First-principles data

Task: estimate the TM result for the neutral point defect V_Pt in BaPtTe in P63/mmc, #194 (24-atom supercell, elemental reference states) (remark: doubtful: it includes the strain energy of another functional's geometry).
Answer: ΔEf -0.1 eV

Task: estimate the LDA result for the neutral point defect O_i in rubidium hexatitanate in C2/m, #12 (42-atom supercell, elemental reference states) (remark: doubtful: it includes the strain energy of another functional's geometry).
Answer: ΔEf 0.3 eV

Q: What does SevenNet-l3i5 (machine-learned potential) give for the neutral point defect H_i in SnGe3Te4 in Pm, #6 (32-atom supercell, elemental reference states) (remark: doubtful: it includes the strain energy of another functional's geometry)?
A: The ΔEf is 0.6 eV.

Q: What does HSE06 give for the neutral point defect Al_In in InAl3P2As2 in P3m1, #156 (72-atom supercell, elemental reference states) (remark: doubtful: it includes the strain energy of another functional's geometry)?
A: The ΔEf is -0.8 eV.

Q: What does optB88-vdW give for the neutral point defect V_Ca in CaGeN in P4/nmm, #129 (24-atom supercell, elemental reference states) (remark: doubtful: it includes the strain energy of another functional's geometry)?
A: The ΔEf is 3.8 eV.

Q: What does rVV10 give for the neutral point defect V_Se (site 3 of 3) in HfSn2Se6 in P-3m1, #164 (36-atom supercell, elemental reference states)?
A: The ΔEf is 1.0 eV.

Task: estimate the PET-MAD-S 1.6 (machine-learned potential) result for a neutral Sb-on-Se antisite (site 1 of 2) in Ge3Sb2Se2Te4 in Cm (33-atom cell, from the pure elements) (remark: doubtful: it includes the strain energy of another functional's geometry).
Answer: ΔEf 0.7 eV

Task: estimate the r2SCAN+rVV10 result for the neutral point defect V_Ni in PdNiZn5 in P4/mmm, #123 (28-atom supercell, elemental reference states).
Answer: ΔEf 0.8 eV

Q: What does r2SCAN give for the neutral point defect H_i in Y2MnNiO6 in C2/m, #12 (40-atom supercell, elemental reference states)?
A: The ΔEf is 3.2 eV.

Q: What does r2SCAN give for a neutral Zr vacancy (15-fold site) in Zr3AuC in Cmcm (30-atom cell, from the pure elements)?
A: The ΔEf is 4.3 eV.

Q: What does PBEsol give for a neutral Mo vacancy (site 3 of 3) in Nb6Mo5Rh in C2/m (24-atom cell, from the pure elements)?
A: The ΔEf is 2.7 eV.

Q: What does LDA give for the neutral point defect V_Cu (site 2 of 7) in Cu14ZnGe in Amm2, #38 (48-atom supercell, elemental reference states) (remark: doubtful: it includes the strain energy of another functional's geometry)?
A: The ΔEf is 1.4 eV.

Q: What does PBEsol give for the neutral point defect V_Ga in Au4GaSnSb2 in I4/mmm, #139 (32-atom supercell, elemental reference states)?
A: The ΔEf is 1.2 eV.

Task: estimate the LDA result for the neutral point defect Li_i in LiAcSbH in P3m1, #156 (32-atom supercell, elemental reference states) (remark: doubtful: it includes the strain energy of another functional's geometry).
Answer: ΔEf 1.2 eV

Task: estimate the BLYP result for the neutral point defect Al_Zr in Sc2ZrAl6 in P6/mmm, #191 (54-atom supercell, elemental reference states) (remark: doubtful: it includes the strain energy of another functional's geometry).
Answer: ΔEf 1.3 eV

Q: What does N12 give for the neutral point defect V_Ni in Y2PtNiC in P4/mmm, #123 (30-atom supercell, elemental reference states)?
A: The ΔEf is 3.2 eV.

Task: estimate the PET-OMat-S (machine-learned potential) result for the neutral point defect Se_Pd in Pd2Se3 in R-3c, #167 (30-atom simulation cell, Se-rich chemical potentials).
Answer: ΔEf 0.8 eV

Task: estimate the r2SCAN-L result for a neutral Sb vacancy in Mg3Pd4Sb in R-3m (32-atom cell, from the pure elements) (remark: doubtful: it includes the strain energy of another functional's geometry).
Answer: ΔEf 1.8 eV

Task: estimate the PET-MAD-S 1.6 (machine-learned potential) result for the neutral point defect V_Sn (site 2 of 2) in MgPbSn4Se6 in P2/m, #10 (24-atom supercell, elemental reference states).
Answer: ΔEf 0.4 eV

Q: What does r2SCAN give for the neutral point defect Mg_Al in MgLa2Al in P4/mmm, #123 (32-atom supercell, elemental reference states)?
A: The ΔEf is 0.5 eV.

Q: What does r2SCAN give for the neutral point defect Sc_Co (next to 6 Co, 1 Sc and 7 Ti) in ScTi5Co6 in Immm, #71 (24-atom supercell, elemental reference states)?
A: The ΔEf is 3.0 eV.

Task: estimate the r2SCAN+D3(BJ) result for the neutral point defect O_i in In4Ga4Se7Te in Pm, #6 (32-atom supercell, elemental reference states).
Answer: ΔEf -2.3 eV

Q: What does PET-OMat-S (machine-learned potential) give for the neutral point defect V_Al in YSc3Al2N6 in P2/m, #10 (24-atom supercell, elemental reference states)?
A: The ΔEf is 6.0 eV.

Q: What does SCAN give for a neutral Si-on-In antisite in Cr6InSi in Pm-3 (32-atom cell, from the pure elements) (remark: doubtful: it includes the strain energy of another functional's geometry)?
A: The ΔEf is -2.2 eV.

Task: estimate the MACE-MPA-0 (machine-learned potential) result for the neutral point defect Ti_Pd in Ti6PdIn in Pm-3, #200 (32-atom supercell, elemental reference states).
Answer: ΔEf 1.9 eV

Task: estimate the optB86b-vdW result for the neutral point defect Zr_Cu in ZrRhCuSi2 in I-4m2, #119 (25-atom supercell, elemental reference states) (remark: doubtful: it includes the strain energy of another functional's geometry).
Answer: ΔEf 0.4 eV

Task: estimate the HSE06 result for a neutral Nb vacancy (site 2 of 2) in TaNb4C5 in R-3m (40-atom cell, from the pure elements) (remark: doubtful: it includes the strain energy of another functional's geometry).
Answer: ΔEf 5.3 eV

Task: estimate the HSE06+D3(BJ) result for the neutral point defect Nb_i in NbMoSe4 in R3m, #160 (24-atom supercell, elemental reference states) (remark: doubtful: it includes the strain energy of another functional's geometry).
Answer: ΔEf -0.1 eV

Q: What does HSE06 give for the neutral point defect V_N (next to 2 In and 4 Sc) in Sc3In2AlN6 in P2/m, #10 (24-atom supercell, elemental reference states) (remark: doubtful: it includes the strain energy of another functional's geometry)?
A: The ΔEf is 2.9 eV.

Task: estimate the PBEsol result for the neutral point defect He_i in Ir2B3 in P63/mmc, #194 (70-atom simulation cell, Ir-rich chemical potentials) (remark: doubtful: the cells may differ in a second way, such as a distortion that only some of them made, so their differences needn't come from the stated change).
Answer: ΔEf 4.0 eV

Task: estimate the rVV10 result for the neutral point defect V_Te (site 3 of 7) in W2Mo2STe7 in P3m1, #156 (36-atom supercell, elemental reference states).
Answer: ΔEf 2.4 eV

Q: What does HSE06 give for a neutral O vacancy (4-fold site) in CaTiO3 in Imma (40-atom cell, from the pure elements) (remark: doubtful: it includes the strain energy of another functional's geometry)?
A: The ΔEf is 6.1 eV.